Computed values

- C diffusion along the symmetrical [1-10] tilt boundary (Σ = 3, (111) boundary plane) in body-centred cubic Ta: DFT-r2SCAN (remark: this method missed its lab check) ΔE_seg (reference: most stable solute site in bulk Ta, negative = segregation favored) -0.81 eV